α-cristobalite SiO2(101) with 4.9 single silanols per nm², band of the antisymmetric deformation of CH3 bonded to C (4 modes per cell) at the reacting site after the step O-H* + Hf(MeCp)2Me(OMe) → O-Hf(MeCp)2(OMe)* + CH4, 1.6 nm² cell | rev-vdW-DF2 (remark: such values missed their lab check in r2SCAN+rVV10; the product may have lower forms) | intensity-weighted band centre (harmonic) 1433 1/cm
gaseous SiH3⁺, singlet, cation of: silyl radical | ωB97X-D3(BJ) | mode 1 harmonic frequency (6 modes sorted low to high) 849 1/cm | mode 2 harmonic frequency (6 modes sorted low to high) 951 1/cm | mode 3 harmonic frequency (6 modes sorted low to high) 951 1/cm | mode 4 harmonic frequency (6 modes sorted low to high) 2312 1/cm | mode 5 harmonic frequency (6 modes sorted low to high) 2382 1/cm | mode 6 harmonic frequency (6 modes sorted low to high) 2382 1/cm
β-Si3N4 (space group P63/m, No. 176), C substituting for Si, charge 0, Cs symmetry, local vibrational mode: the 3rd highest of 3, in a phonon gap | PBEsol at r2SCAN's lattice (remark: its lab check passed, but had no case like this; may lie within the host's longitudinal optical band) | wave number within the harmonic approximation 785 1/cm
hydrogen-terminated Si-face 4H-SiC(0001) surface (one H on each surface Si), loss peak (mostly the Si-H stretch of SiH bonded to three C) in the infrared difference spectrum (after less before, reacting groups only, field normal to the surface, 20 cm-1 line width) of the step Si-H* + HfCl4 → Si-HfCl3* + HCl, simulation cell of 1.0 nm² | r2SCAN+rVV10 (remark: the product may have lower forms) | wave number (harmonic) 2189 1/cm
otherwise hydrogen-terminated Ge(110) surface, band of the Si-H stretch of SiH bonded to Ge (mixed with the Ge-H stretch of GeH bonded to three Ge; one mode per cell) at the reacting site after the step SiH3* → SiH* + H2(g) (at two bonded surface atoms (Ge-SiH3 and Ge-H)), simulation cell of 1.4 nm² | PBEsol (remark: the product may have lower forms) | wave number (harmonic) 1987 1/cm
Si(100)-(2×1), with one H on each dimer atom, band of the scissor of CH2 bonded to two C (mixed with the antisymmetric deformation of CH3 bonded to O; one mode per cell) at the reacting site after the step Si-H* + Si(nPr)(OMe)3 → Si-Si(nPr)(OMe)2* + MeOH, 1.2 nm² cell | rev-vdW-DF2 (remark: the product may have lower forms) | wave number (harmonic) 1421 1/cm
HfO2 (space group Pca21), Si on Hf's site next to interstitial H, charge -1, C1 symmetry, local vibrational mode: the 2nd highest of 6, a bend or wag of H across its bond to Si | RPBE at r2SCAN's lattice | wave number within the harmonic approximation 946 1/cm
gaseous PtI2⁺, doublet, cation of: platinum diiodide | ωB97X-D3(BJ) (remark: the ion may have a lower form) | mode 1 harmonic frequency (3 modes sorted low to high) 60 1/cm | mode 2 harmonic frequency (3 modes sorted low to high) 230 1/cm | mode 3 harmonic frequency (3 modes sorted low to high) 266 1/cm
alpha-Al2O3 (space group R-3c), C on O's site next to C on O's site, charge -1, C1 symmetry, local vibrational mode: the highest of 2 | HSE06 at r2SCAN's lattice (remark: its lab check passed, but had no case like this) | wave number within the harmonic approximation 987 1/cm
gaseous TiH2Cl⁻, triplet, anion of: chlorodihydridotitanium | ωB97X-D3(BJ) | mode 1 harmonic frequency (6 modes sorted low to high) 280 1/cm | mode 2 harmonic frequency (6 modes sorted low to high) 305 1/cm | mode 3 harmonic frequency (6 modes sorted low to high) 320 1/cm | mode 4 harmonic frequency (6 modes sorted low to high) 528 1/cm | mode 5 harmonic frequency (6 modes sorted low to high) 1340 1/cm | mode 6 harmonic frequency (6 modes sorted low to high) 1353 1/cm
AlN(10-10), with one NH2 on each top Al and one H on each top N, band of the wag of NH2 bonded to Al and Hf (mixed with the twist of NH2 bonded to Al and Hf; one mode per cell) at the reacting site after the step N-H* + HfCl4 → N-HfCl3* + HCl, 0.9 nm² cell | rev-vdW-DF2 (remark: the product may have lower forms) | wave number (harmonic) 865 1/cm
zinc-blende InP (space group F-43m), B on In's site, charge 0, Td symmetry, local vibrational mode: the highest of 2, 3-fold degenerate | r2SCAN | wave number within the harmonic approximation 487 1/cm | harmonic vibrational frequency (64-site supercell, single k-point) 491 1/cm | harmonic vibrational frequency with the defect's ¹¹B replaced by ¹⁰B 507 1/cm